DFT results

Compound & Space group & Case & Theory & Remark & A_iso(⁸⁹Y) [MHz] & Y-89 axial HFCC b (A∥ = a_iso + 2b) [MHz] \\
\hline
cubic yttria & Ia-3, #206 & F dopant on an O site complexed with a Hf dopant on an Y site (F_O–Hf_Y), charge -2, spin 1, on the Y site with 6 O at a mean 2.28 Å, about C1 symmetry, nucleus: Y with 6 O at 2.23 to 2.39 Å, 3.8 Å from the atom with the most spin & hybrid DFT (HSE06) & hardly checked against measurements for such a metal; the orbital term is left out, and may be large; the isotropic part lacks core polarization & -11.5 & -1.45 \\